Computed values

PBEsol gives a Pd atom occupying a Pt lattice site (PdPt) in SrPtZn (Pnma) (1-in-8 replacement) a density of states within about 0.4 eV of the Fermi level of 0.337 states/eV per atom. r2SCAN+D3(BJ)-ATM gives Y₄Nb₂Ir₈GaSi₅ (Cmm2) (dopants far apart) a density of states within about 0.4 eV of the Fermi level of 0.540 states/eV per atom. HLE17 predicts that C54 titanium disilicide has a density of states within about 0.4 eV of the Fermi level of 0.403 states/eV per atom. HSE06 gives a Fe atom occupying a Mn lattice site (FeMn) (15-fold site) in Mn₅Si₃ (P6₃/mcm) (1-in-20 replacement) a density of states within about 0.4 eV of the Fermi level of 0.254 states/eV per atom. r²SCAN predicts that a Ge atom occupying an Al lattice site (Ge(Al)) (next to 8 Al and 4 V) in TaVAl₆ (P4/mmm) (x_Ge = 8.33%) has a density of states within about 0.4 eV of the Fermi level of 0.299 states/eV per atom. HSE06 gives Li substituting for Ga (5-fold site) in SrIn4Ga3 (P4/mmm) (1 in 12) a density of states within about 0.4 eV of the Fermi level of 0.287 states/eV per atom. r²SCAN predicts that Zr substituting for Ta in TiTaGe (I4/mmm) (1 in 10) has a density of states within about 0.4 eV of the Fermi level of 0.615 states/eV per atom. PBEsol predicts that a neutral vacant Co site (VCo) in CoPt₃Cu₂ (Pmm2) (36 atoms per supercell) has a density of states within about 0.4 eV of the Fermi level of 1.010 states/eV per atom, a spin polarisation near the Fermi level of -29.62 %, a net spin moment of the cell of 11.52 μB and a largest spin moment on one atom of 1.849 μB. HSE06 predicts that CsAgF3 (Cmmm) has a density of states within about 0.4 eV of the Fermi level of 0.211 states/eV per atom. HSE06 gives BaOs4Sb12 (Im-3) a density of states within about 0.4 eV of the Fermi level of 0.627 states/eV per atom. LDA gives a Cd atom occupying a Ti lattice site (CdTi) (6-fold site) in Ti₄Cu₂O (Fd3̄m) (1-in-16 replacement) a density of states within about 0.4 eV of the Fermi level of 1.018 states/eV per atom, a net spin moment of the cell of 0.003 μB and a largest spin moment on one atom of 0.000 μB. HSE06 gives a neutral vacant Ca site (VCa) in CaRh₃GaGe (P6̄m2) (36 atoms per supercell) a density of states within about 0.4 eV of the Fermi level of 0.378 states/eV per atom. HSE06 gives a neutral Se vacancy in CuAsSe (Pnma) (24-atom cell) a density of states within about 0.4 eV of the Fermi level of 0.058 states/eV per atom. LDA predicts that neutral antisite Ba on the Bi sublattice (BaBi) in BaAu₃Bi₃ (P6₃/m) (28 atoms per supercell) has a density of states within about 0.4 eV of the Fermi level of 0.391 states/eV per atom. PBEsol gives a Co atom occupying a Bi lattice site (CoBi) (site 2 of 2) in rhombohedral barium bismuthate (1-in-6 replacement) (remark: doubtful: the moment doesn't fit the electron count, so bands are partly filled on this k-mesh) a density of states within about 0.4 eV of the Fermi level of 0.228 states/eV per atom, a spin polarisation near the Fermi level of -55.74 %, a net spin moment of the cell of 1.542 μB and a largest spin moment on one atom of 1.152 μB. HSE06 predicts that Ti₂VMoC₄ (R3m) has a density of states within about 0.4 eV of the Fermi level of 0.327 states/eV per atom. r²SCAN gives Pd₁₂Se₁₅Cl (Pm) a density of states within about 0.4 eV of the Fermi level of 0.513 states/eV per atom. SG4 predicts that a Bi atom occupying a Si lattice site (BiSi) in ε-FeSi-type nickel monosilicide (1-in-16 replacement) has a density of states within about 0.4 eV of the Fermi level of 0.364 states/eV per atom. r²SCAN predicts that a Ti atom occupying a Hf lattice site (TiHf) in Hf₂TaNbGe₂ (Immm) (1-in-10 replacement) has a density of states within about 0.4 eV of the Fermi level of 0.451 states/eV per atom. r²SCAN gives Sn substituting for Ge in Ni2Ge (P63/mmc) (1 in 12) a density of states within about 0.4 eV of the Fermi level of 0.558 states/eV per atom. HSE06 predicts that a neutral vacant O site (VO) in Ti₈C₄NO₃ (R3̄m) (32 atoms per supercell) has a density of states within about 0.4 eV of the Fermi level of 0.286 states/eV per atom. N12 predicts that HfZr₅NbN₇ (R3m) has a density of states within about 0.4 eV of the Fermi level of 0.347 states/eV per atom. PBEsol gives a neutral vacant Ga site (VGa) (site 3 of 5) in Ba₂Ga₇Sn (P4̄m2) (30 atoms per supercell) a density of states within about 0.4 eV of the Fermi level of 0.324 states/eV per atom. PBEsol predicts that Ru₇Co₃ (P6̄m2) has a density of states within about 0.4 eV of the Fermi level of 1.010 states/eV per atom, a spin polarisation near the Fermi level of -4.70 %, a shear modulus (Hill average) of 169.5 GPa, a Young's modulus (Hill average) of 428.7 GPa, an elastic constant C11 of 547.3 GPa and an elastic constant C12 of 193.9 GPa. BEEF-vdW gives UPd2Si2 (Fmmm) a density of states within about 0.4 eV of the Fermi level of 1.333 states/eV per atom and a largest spin moment on one atom of 2.145 μB. Experiment gives UPd2Si2 (ThCr2Si2 type, I4/mmm) an ordered moment of 2 μB (for U). rSCAN predicts that Li substituting for Hf in rock-salt HfN (Fm-3m) (25% Li) has a density of states within about 0.4 eV of the Fermi level of 0.114 states/eV per atom. vdW-DF-C09 gives Zr₄CoIrPt₂Cu₄Al₄ (I4̄2m) a density of states within about 0.4 eV of the Fermi level of 0.539 states/eV per atom. r²SCAN predicts that an In atom occupying a Sb lattice site (InSb) (site 1 of 2) in Ca₈BiSb₅ (I4̄) (1-in-10 replacement) has a density of states within about 0.4 eV of the Fermi level of 0.251 states/eV per atom. r²SCAN predicts that a Hf atom occupying a Zr lattice site (HfZr) in Y₃Zr₃TaN₈ (R3̄m) (1-in-12 replacement) has a density of states within about 0.4 eV of the Fermi level of 0.175 states/eV per atom. r²SCAN gives an Ir atom occupying a Pt lattice site (IrPt) in PtNiCu₂Al₆ (Cm) (1-in-4 replacement) a density of states within about 0.4 eV of the Fermi level of 0.210 states/eV per atom. r²SCAN predicts that Cu₈In₆Sn₆Bi₃Sb (Pm) has a density of states within about 0.4 eV of the Fermi level of 0.355 states/eV per atom and an energy of mixing from Cu4In3Sn3Sb2 and Cu4In3Sn3Bi2 in the R3m structure of -2.503 meV/atom. r²SCAN gives a neutral vacant Ag site (VAg) (site 2 of 9) in Ag₉Cu₃Sn₄ (Pm) (32 atoms per supercell) (remark: doubtful: the k-mesh, or the interpolation on it, may be too coarse) a density of states within about 0.4 eV of the Fermi level of 0.291 states/eV per atom.